| Compound | System | Functional | Remark | H2O coverage [H2O per nm²] |
|---|---|---|---|---|
| (110) surface of rock salt (Fm-3m) GaN | μ_H2O − E_H2O(gas) = -1.5 eV at 0 K, lowest-energy termination among those considered | r2SCAN+rVV10 | not checked against measurements | 9.9 |